Calculated properties

Compound & Symmetry & Functional & f-electron excitation energy to the unoccupied bands in the Hubbard-I approximation [eV] \\
\hline
NaU$_{2}$Hf$_{4}$P$_{7}$ & P$\bar{6}$m2, no. 187 & GGA-PBEsol & 3.4 \\
GdSiS$_{3}$ & P2$_{1}$/c, no. 14 & GGA-PBEsol & 9.5 \\
SmRu$_{2}$Si$_{2}$ & I4/mmm, no. 139 & GGA-PBEsol & 5.2 \\
Ce$_{4}$Si$_{3}$ & I$\bar{4}$3d, no. 220 & GGA-PBEsol & 1.3 \\
CsRbSmYS$_{4}$ & Pmma, no. 51 & GGA-PBEsol & 6.6 \\
Sm$_{2}$Ni$_{2}$Si$_{2}$I & P$\bar{4}$m2, no. 115 & GGA-PBEsol & 5.7 \\
La3Ni4Sm & P3m1 & GGA-PBEsol & 5.5 \\
CeGd$_{3}$O$_{6}$ & Ia$\bar{3}$, no. 206 & GGA-PBEsol & 2.6 \\